DFT results

PBEsol run on ilmenite-type ZnTiO₃ [R-3], (0001) plane strained biaxially by +2.4%, remaining dimensions unchanged finished: energy relative to the unstrained cell = 17.69 meV/atom, mean in-plane stress, positive in tension = 10.98 GPa
SCAN+rVV10 run on Sc₂GeSb₂Te₇ [P-3m1], under biaxial strain of +1% in the (0001) plane finished: energy relative to the unstrained cell = 1.377 meV/atom, mean in-plane stress, positive in tension = 0.778 GPa